First-principles data

alpha-quartz SiO2 [P3221], Al on Si's site next to As on Si's site, charge +1, spin 1/2, about C1 symmetry, nucleus: O with 1 Si at 1.61 Å and 1 Al at 1.70 Å, 2.72 Å from the atom with the most spin by HSE (remark: HSE06, which gave the structure, may spread the hole too far) → principal component of A(¹⁷O) with the smallest absolute value 4.32 MHz, intermediate-magnitude principal value of the ¹⁷O hyperfine tensor 4.64 MHz, largest-magnitude principal value of the ¹⁷O hyperfine tensor -50.9 MHz, A_iso^core(¹⁷O) 15.3 MHz
tetragonal titanium trialuminide [I4/mmm], La dissolved, rich limits set by the pure elements or spontaneous vacancies, ignoring other compounds by RPBE on r2SCAN geometries (remark: the same calculation in r2SCAN missed its lab check) → equilibrium activation energy Q for diffusion via Al vacancies in the Ti-rich limit, measured from its lowest-energy site 2.51 eV, equilibrium E_a for Al-vacancy-assisted diffusion from the ground-state site, Al-rich 4.48 eV
clean Si-terminated Ge(001)-(2×1), reaction GeH4(g) → GeH3* + H* (dissociative adsorption) at the two atoms of one dimer (bare Si and bare Si), 2.56 nm² cell by r2SCAN+rVV10 → ΔE_ZPE of the intrinsic activation barrier (adsorbed state → TS) -0.03 eV, ZPE(TS) − ZPE(separated reactants) 0.00 eV, zero-point vibrational energy (ZPVE) correction to the adsorption energy of the reactant before it reacts 0.02 eV, ΔZPE of reaction (separated reactants → product) 0.06 eV
the gas-phase reaction Zr(SiMe3)4 → Zr(SiMe3)3 + SiMe3 by a collision-limit estimate on ωB97M(2)//PBE0-D3(BJ) (remark: not checked against measurements) → upper bound on log10(k∞/s⁻¹) at 200 °C -6.7, upper bound on log10(k∞/s⁻¹) at 300 °C -2.0, upper bound on log10(k∞/s⁻¹) at 400 °C 1.3
antipolar orthorhombic (Pbca) Hf0.5Zr0.5O2 with Mg on 3.12% of the cation sites and compensating vacancies on 1.56% of the O sites, clamped to the polar phase's (111) plane at +1% biaxial strain, in its own lowest orientation, one quasi-random Zr16Hf15MgO63 cell by r²SCAN (remark: not checked against measurements) → film energy relative to the polar orthorhombic phase (Pca2_1) film -3.4 meV per formula unit
baddeleyite (zirconium dioxide), Cl-vacancy pair (Cl(O)–Vac(O)), charge +3, on the O site with 3 Zr at 2.05 to 2.16 Å by r²SCAN (remark: such values missed their lab check, which had only other elements) → Zr 3d E_B(defective) − E_B(pristine) in the initial-state picture for an atom 2.1 Å from the defect centre 0.74 eV, Zr 3d BE(defective) − BE(pristine), initial state only, 2-atom mean for the lower-valued of 2 kinds of site at 2.8 Å from the defect centre 0.67 eV, initial-state ΔE_B(Zr 3d) w.r.t. perfect crystal (one atom at r = 2.8 Å from defect center, higher-valued of 2 site types at this r) 0.81 eV, Zr 3d E_B(defective) − E_B(pristine) in the initial-state picture for an atom 3.7 Å from the defect centre 0.53 eV
uncovered (110) face of tungsten, F atom (bonded to 2 W of the surface; one of 2 alike) of reacted XeF2 (split into Xe (on W) and 2 × F (on W)), coverage 0.88 per nm² by PBEsol ΔSCF on r2SCAN+rVV10 geometries (remark: its lab check passed, but had no case like this; other products may be lower) → F 1s core-level binding energy (CLBE, Fermi-level reference, aligned to one measured peak) 684.50 eV
underdense amorphous InGaZnO₄ of density 4.75 g/cm³, O atom (bonded to 3 In; 3.54 Å from the defect) at an O vacancy holding one H (charge +1; as H on metal; the missing O was bonded to 2 In and 1 Zn; nearest metals In at 2.1 Å, Zn at 2.5 Å, In at 2.6 Å, Zn at 2.9 Å and Zn at 3.7 Å) by HSE06 on r2SCAN geometries (remark: such values missed their lab check; a learned potential made the glass) → ¹⁷O quadrupolar coupling constant C_Q 6.11 MHz